Computed values

One H2 molecule in glassy LaAlO3 (at one cell's bottleneck, in a ring of 2 Al, 4 La and 6 O atoms, centred 1.61 Å from the nearest atom of the undisturbed glass, closest contact H to O 1.61 Å, at the transition state) was studied in r2SCAN+rVV10 (remark: a learned potential made the glass; bonds of the glass change; for the intact gas, which may also react with the glass), where its harmonic wavenumber of the guest with the glass held still (highest mode) equals 3620 cm-1, its harmonic wavenumber of the guest with the glass held still (2nd highest mode) equals 1350 cm-1, its harmonic wavenumber of the guest with the glass held still (3rd highest mode) equals 970 cm-1, its harmonic wavenumber of the guest with the glass held still (4th highest mode) equals 810 cm-1 and its harmonic wavenumber of the guest with the glass held still (5th highest mode) equals 660 cm-1. Within HSE06 ΔSCF on r2SCAN geometries, an In atom (neighbours O at 2.09, 2.21, 2.21, 2.23 and 2.37 Å; H at 1.88 Å; nearest metal Zn at 2.95 Å; 1.88 Å from the defect) at an O vacancy holding one H (charge -1; as H on metal; the missing O was bonded to 2 In, 1 Ga and 1 Zn; nearest metals In at 2.0 Å, In at 2.2 Å, Zn at 2.5 Å, Ga at 3.0 Å and Zn at 3.1 Å) in a-InGaZnO (In:Ga:Zn = 2:1:3) (remark: not checked against measurements; a learned potential made the glass; metals trap two of the electrons, and in HSE06 such forms are almost never as stable as charge +1; without the cell's charged background, about 0.2 eV higher per unit of positive charge) is found to have a core-level In 3d binding-energy shift (relative to its element's mean in the defect-free film) of 0.06 eV. Hf0.5Zr0.5O2:Ba (Pca2₁, 3.12% cation-site substitution, 1.56% of O sites vacant for charge balance) ((111) film, equibiaxial strain +1%, one SQS realization (Zr16Hf15BaO63), lowest unconstrained path found for polarization switching in 32 f.u.) was studied in r2SCAN+rVV10 (remark: the saddle is unconfirmed), where its volume per cation site (at the transition state) equals 33.83 Å³ and its calculated band gap (at the transition state) equals 4.54 eV. An O atom (bonded to 1 Ga and 3 Zn; 3.20 Å from the defect) at interstitial H (charge +1; as a hydroxyl; nearest metals Ga at 2.5 Å, Zn at 2.6 Å, Zn at 2.7 Å, Ga at 2.8 Å and Zn at 3.0 Å) in amorphous Ga-Zn-O with Ga:Zn = 1:2 was studied in r²SCAN (remark: not checked against measurements; a learned potential made the glass; includes a lasting rearrangement of the glass; without the cell's charged background, about 0.2 eV higher per unit of positive charge; with the core hole its sign may differ), where its initial-state O 1s binding-energy shift (relative to its element's mean in the defect-free film) equals -0.69 eV and its initial-state O 1s binding-energy shift (relative to the same atom without the defect) equals 0.00 eV. Within transition-state theory on RPBE, a single Mg atom adsorbed at an A-type, square-microfaceted step of Co(0001) (remark: the same calculation in r2SCAN+rVV10 missed its lab check on barriers; the prefactor is assumed, and may be tenfold off) is found to have a rate per path of descending the step by exchange (25 °C) of 0.018 s⁻¹, a rate per path of descending the step by exchange (100 °C) of 11 s⁻¹, a rate per path of descending the step by exchange (250 °C) of 17000 s⁻¹ and a rate per path of descending the step by exchange (400 °C) of 960000 s⁻¹. Within r²SCAN, a silicon dangling bond back-bonded to three O atoms with an Br atom added, near the interface of SiO2 on silicon(110) (in the amorphous SiO2, 4.3 Å away from interface 2) (remark: one site in one model; the site was built around H, so may be tight; a lower structure may be missing; not checked against measurements) is found to have a binding energy (positive if bound) relative to a free Br atom (charge 0 before and after) of 3.96 eV, a binding energy (positive if bound) relative to a free Br atom (Fermi level at the VBM of Si) of 3.42 eV, a binding energy (positive if bound) relative to a free Br atom (Fermi level at mid-gap of Si) of 3.80 eV and a binding energy (positive if bound) relative to a free Br atom (Fermi level at the CBM of Si) of 3.96 eV. Within r²SCAN, TaAl3 (I4/mmm) (D022 structure, in shear on (001) along [010], other stresses relaxed) is found to have a volume change (at 1.4% shear strain) of 0.0 %, a volume change (at 3.5% shear strain) of 0.1 %, a volume change (at 7% shear strain) of 0.4 %, a volume change (at 10.5% shear strain) of 1.0 %, a volume change (at 14% shear strain) of 1.8 % and a volume change (at 17.5% shear strain) of 2.7 %. Within HSE06, Al replacing Zr (Al_Zr) in ZrO2 (zirconium oxide) (P42/nmc) (remark: not checked against measurements) is found to have a highest stable charge of 3 e and a lowest stable charge of -1 e. Al migration by the interstitial mechanism in HfB2 (P6/mmm) was studied in r²SCAN, where its magnetic moment of Al (in the lowest state) equals 0 μB, its relaxation volume (in the lowest state) equals 24.1 Å³, its shortest Al-B distance (in the lowest state) equals 2.02 Å and its shortest Al-Hf distance (in the lowest state) equals 2.60 Å. Within PBEsol on HSE06 geometries, Si on Hf's site next to Zr on Hf's site in HfO2 (Pca21) (charge +1, spin 1/2, about C1 symmetry, nucleus: Hf with 7 O at 2.05 to 2.32 Å, 3.54 Å from the atom with the most spin) (remark: the electron may be partly the host's own; the isotropic part lacks core polarization) is found to have an isotropic ¹⁷⁷Hf hyperfine coupling a of -5.70 MHz and an axial ¹⁷⁷Hf hyperfine coupling b (A∥ = a + 2b) of 0.16 MHz. Within RPBE, a T4-type C adatom (directly above a second-layer C) with a dangling bond backed by three Si, near nitrided SiO2 on the polar faces of 4H-SiC (0.5 Å into the amorphous SiO2 from interface 1, the Si face, (0001), of 4H-SiC against nitrided SiO2, total charge 0, reaction: C-H → bare C + H in a nearby bond) (remark: one path at one site in one model; the same calculation in HSE06 missed its lab check) is found to have a reaction energy (final less initial state) of 4.66 eV. Ge–O bond cleavage in Ge(OH)-OGeOH (a cluster model of GeO) by OH⁻ in aqueous solution (plus 3 explicit H2O, etchant conc. 1 M, proceeding associatively) was studied in ωB97M-V/C-PCM//B3LYP-D4 (remark: this method missed its lab check), where its Gibbs energy of the reactant complex relative to the separated reactants (25 °C) equals 11.4 kJ/mol, its Gibbs energy of the first transition state relative to the separated reactants (Ge-O forms and H transfer, 25 °C) equals 9.4 kJ/mol, its Gibbs energy of the first intermediate relative to the separated reactants (adduct, 25 °C) equals -60.4 kJ/mol, its Gibbs energy of the second transition state relative to the separated reactants (2 H transfers, 25 °C) equals -2.1 kJ/mol, its Gibbs energy of the second intermediate relative to the separated reactants (adduct, 25 °C) equals -12.9 kJ/mol and its Gibbs energy of the third transition state relative to the separated reactants (Ge-O breaks, 25 °C) equals 16.0 kJ/mol. the gas-phase ligand exchange GeH4 + SiCl4 → GeH3Cl + SiHCl3 was studied in transition-state theory with Eckart tunneling on CCSD(T)//ωB97X-D3(BJ) (remark: not checked against measurements; its basis overbinds saddles with such heavy atoms, so the barrier is probably too low), where its log10 of the rate constant in cm³ molecule⁻¹ s⁻¹ (100 °C, high-pressure limit) equals -42.5, its log10 of the rate constant in cm³ molecule⁻¹ s⁻¹ (200 °C, high-pressure limit) equals -36.2, its log10 of the rate constant in cm³ molecule⁻¹ s⁻¹ (300 °C, high-pressure limit) equals -32.1 and its log10 of the rate constant in cm³ molecule⁻¹ s⁻¹ (400 °C, high-pressure limit) equals -29.2. The reaction Si-H* + InMe3 → Si-InMe2* + CH4 (ligand exchange on a hydrogen-ended surface) on 4H-SiC(0001) fully terminated by H on the top-layer Si atoms, one per atom (computational cell spanning 0.98 nm^2) was studied in transition-state theory on r2SCAN+rVV10 (remark: not checked against measurements; on the hexagonally stacked one of this polytype's two terraces), where its log10 of the rate constant of crossing the barrier in s⁻¹ (from the adsorbed state, 300 °C) equals -2.2 and its log10 of the rate constant of crossing the barrier in s⁻¹ (from the adsorbed state, 400 °C) equals 0.0. The reaction Si-Si + CH3OH → Si-OCH3 + H-Si of one molecule with one Si-Si bond in a-Si:H with 10 at.% H (H12Si108 model) (at one representative 2.36 Å bond, attacked Si coordinated to 4 Si, leaving Si coordinated to 4 Si at 88°, 102° and 111° to that bond) was studied in rev-vdW-DF2 on r2SCAN+rVV10 geometries (remark: the same calculation in r2SCAN+rVV10 missed its lab check on reaction energies; a learned potential made the glass; some cells of the glass have a lower form), where its reaction energy (from the free gas and the empty glass, negative if favourable) equals 1.19 eV. Within GGA-PBEsol, the band of the O-H stretch of weakly hydrogen-bonded OH bonded to Si (2 modes per cell) at the reacting site before the step O-H* + O-HfBr3* → (O)2HfBr2* + HBr (earlier: HfBr4 binds at O-H and loses Br as HBr) on amorphous SiO2 with 4.1 OH/nm² (slab model with a cell area of 1.5 nm²) (remark: not checked against measurements; one small patch, and a learned potential made the glass; rough, from few k-points) is found to have an infrared intensity (per cell, summed over both in-plane directions) of 780 km/mol.